- anatase TiO2 (space group I41/amd), N on O's site next to Y on Ti's site: HSE06 (remark: N_O–Y_Ti(+4) has rearranged away from the named sites; N_O–Y_Ti(+4) may not be converged; the host may rearrange around N_O–Y_Ti(+4)) transition level above valence band (+4/+1) 2.07 eV, transition level below conduction band (+4/+1) 1.58 eV